Calculated properties

Compound, Symmetry, Case, Method, Result, measured
GeSiS2Se2, C2, C2 order with 50% unlike pairs, PET-OMAD-S (machine-learned potential), bulk modulus 21 GPa, -
V6SnGe, P-6m2, -, PET-OMAD-S (machine-learned potential), lowest optical phonon at the zone centre (negative if imaginary) 48.15 cm⁻¹, -
ZrFe4Sb2, P42/mnm, -, PBE, largest spin moment on one atom 2.120 μB, -
B20 manganese monosilicide, -, -, r2SCAN, magnetic moment 0.98 μB/atom, "saturation moment per atom 0.2 μB (B20, spontaneous moment per Mn; helimagnetic in zero field)"
Hf2GeTiO8, Pm, lattice fixed to that of Hf2ZrTiO8, HSE06, calculated smallest direct gap 4.733 eV, -
CrHfCN, P4/mmm, -, MACE-MPA-0 (machine-learned potential), shear modulus (Hill average) 157.8 GPa; Young's modulus (Hill average) 389.1 GPa; elastic constant C11 490.0 GPa; elastic constant C12 186.0 GPa; elastic constant C13 72.08 GPa; elastic constant C33 544.0 GPa, -
GaAl7, Cmmm, uniaxial strain ε = -1% along [010], PBEsol, volume 16.3 Å³/atom, -
ScInN2, Pmn21, "+2.4% uniaxial strain along [001], other dimensions held", B3PW91, calculated band gap 2.72 eV, -